With DFT-r2SCAN, we obtain for InMg2CuSe4 [Pmn21] (temperature: 300) a lattice thermal conductivity along c at 300 K by the Boltzmann equation in r2SCAN of 5.42 W/(m K).